When an interstitial O atom near the interface of Al2O3 with GaN(0001) (at 5.1 Å from interface 2 into amorphous Al2O3 (GaN (000-1), N face, against Al2O3), q = 0: bonded to 2 Al + 1 O, q = -2: bonded to 3 Al) is calculated with HISS (remark: one site in one model; shallow levels aren't counted), the lowest-energy charge state with the Fermi level at the GaN valence band edge is 0.00 e and the equilibrium charge state with EF at the conduction band edge of GaN is -2 e.